Compound	System	Method	Breaking Ti–I bond length [Å]	Mayer bond order of the scissile titanium–iodine bond	Breaking H–O bond length [Å]	Mayer bond order of the scissile hydrogen–oxygen bond	r_Ti–O (forming bond) [Å]	Mayer bond order (MBO) of the Ti–O bond being formed
transition state for the gas-phase protolysis reaction Ti(OH)I3 + H2O → Ti(OH)2I2 + HI	on the singlet potential energy surface	ωB97X-D3(BJ)	3.30	0.30	1.30	0.29	1.89	0.77